Computed values

With r2SCAN, we obtain for Mg3Ag2Zn (space group P4/mmm) a silver 4d occupation number per atom of 9.9, an Ag 4d-band center vs. EF (occupied states) of -5.47 eV, a zinc 3d occupation number per atom of 10 and a Zn 3d-band center vs. EF (occupied states) of -7.69 eV.
With r2SCAN, we obtain for Ag2HgGeS4 (space group Pc) a silver 4d occupation number per atom of 9.8, a centre of gravity of the occupied Ag 4d states with respect to the top of the valence band of -2.93 eV, a mercury 5d occupation number per atom of 10, a centre of gravity of the occupied Hg 5d states with respect to the top of the valence band of -6.64 eV, a germanium 4s occupation number per atom of 1.2 and a centre of gravity of the occupied Ge 4s states with respect to the top of the valence band of -10.54 eV.
With r2SCAN+rVV10, we obtain for Rb2Ag2BaI6 (space group C2/m) a rubidium 4p occupation number per atom of 6.0, a centre of gravity of the occupied Rb 4p states with respect to the top of the valence band of -10.35 eV, a silver 4d occupation number per atom of 9.9, a centre of gravity of the occupied Ag 4d states with respect to the top of the valence band of -2.88 eV, a barium 5p occupation number per atom of 6.0 and a centre of gravity of the occupied Ba 5p states with respect to the top of the valence band of -12.59 eV.
Calculations on SrPd4Ga2Al (space group R-3m) with r2SCAN yield an aluminum 3p occupation number per atom of 2.0 and an Al 3p-band center vs. EF (occupied states) of -4.57 eV.